First-principles data

Crystal; System; Method; Remark; Result
Ir(CH2CHCH2)3* → Ir(CH2CHCH2)2(CH2CHCH)* + H* on Ir(111) precovered with 3.1 CH2CHCH2/nm²; 1.61 nm² cell; RPBE//rev-vdW-DF2; "the barrier may be far too high, as the path may not begin at the reactant's lowest pose; the reactant is unbound in this method, so this means little"; E_TS − E_IS, with the adsorbed reactant as initial state 0.46 eV
the reaction Rh(C2H4)2(Cp)* → Rh(cyclo[CCHCHCHCH])(C2H4)2* + H* on Rh(211) precovered with 7.9 NH per nm²; 1.78 nm² cell; RPBE//rev-vdW-DF2; the reactant is unbound in this method, so this means little; E_TS − E_IS, with the adsorbed reactant as initial state 1.47 eV
the reaction SiH2I2* → SiH2I* + I* on Co/Si-terminated CoSi(100) precovered with 2.6 acac per nm²; 1.56 nm² cell, acac: acetylacetonate; optB88-vdW//rev-vdW-DF2; "the same calculation in rev-vdW-DF2 missed its lab check on clean surfaces' barriers; it may split as it lands"; E_TS − E_IS, with the adsorbed reactant as initial state 0.21 eV
reaction Mo(cyclo[CCHCHCHCH])(Cp)* → Mo(Cp)* + cyclo[CCHCHCHCH]* on Mo(111); -; optB88-vdW//rev-vdW-DF2; "the same calculation in rev-vdW-DF2 missed its lab check; an adsorbate's ring lies on the surface, and has nearly left its metal; the barrier may be far too high, as the path may not begin at the reactant's lowest pose"; E_TS − E_IS, with the adsorbed reactant as initial state 0.93 eV
CHOH* → COH* + H* on the Mo/Si-terminated (110) surface of tetragonal MoSi2; -; rev-vdW-DF2; this method missed its lab check; E_TS − E_IS, with the adsorbed reactant as initial state 0.32 eV
the reaction CH3N(CH2)CH2CH2N(CH3)CH3* → CH3N(CH3)CH2CH2N(CH2)CH2* + H* on Co/Si-terminated CoSi2(110); -; rev-vdW-DF2; "this method missed its lab check; the barrier may be too low, as DFT didn't follow the whole path"; E_TS − E_IS, with the adsorbed reactant as initial state 1.08 eV
reaction Hf(MeCp)2* → Hf(MeCp)* + (MeCp)* on Hf/N-terminated HfN(100); -; RPBE//rev-vdW-DF2; only an estimate, as no saddle converged; E_TS − E_IS, with the adsorbed reactant as initial state 0.71 eV
SiH3N(CH3)2* → N(CH3)2* + SiH3* on tetragonal WSi2(112) (Si-terminated) with 12.9 O/nm² preadsorbed; 1.24 nm² cell; r2SCAN+rVV10//rev-vdW-DF2; "the same calculation in rev-vdW-DF2 missed its lab check on clean surfaces' barriers; the surface itself rearranges; may include a further rebuilding of the surface"; "E_TS − E_IS, with the adsorbed reactant as initial state 2.02 eV; E_TS − E(gas-phase reactant) 0.37 eV"
reaction cyclo[C(CH2)CCHCHCH]* → cyclo[CCCHCHCH]* + CH2* on Si-terminated ZrSi2(021) (axes c < a < b); -; rev-vdW-DF2; "this method missed its lab check; the barrier may be far too high, as the path may not begin at the reactant's lowest pose"; E_TS − E_IS, with the adsorbed reactant as initial state 1.43 eV
elementary step CH3NH2* → CH3NH* + H* on the Al/Cu-terminated θ-CuAl2(101) surface; -; r2SCAN+rVV10//rev-vdW-DF2; the same calculation in rev-vdW-DF2 missed its lab check; "E_TS − E_IS, with the adsorbed reactant as initial state 1.12 eV; E_TS − E(gas-phase reactant) -0.11 eV"
CH3CH2OH* → CH3CHOH* + H* on Ru(0001) precovered with 2.9 CH2CHCH2/nm²; 1.02 nm² cell; RPBE//rev-vdW-DF2; the reactant is unbound in this method, so this means little; E_TS − E_IS, with the adsorbed reactant as initial state 1.16 eV
surface AlH(CH3)2 splitting into AlH(CH3) and CH3, all adsorbed, on Al/Ni-terminated NiAl(110) precovered with 1.2 iPr-amd per nm²; 1.64 nm² cell, iPr-amd: N,N'-diisopropylacetamidinate; r2SCAN+rVV10//rev-vdW-DF2; the same calculation in rev-vdW-DF2 missed its lab check on clean surfaces' barriers; "E_TS − E_IS, with the adsorbed reactant as initial state 0.38 eV; reverse barrier height, E_b,rev, from products at infinite separation on the surface 0.30 eV; E_TS − E(gas-phase reactant) -1.60 eV"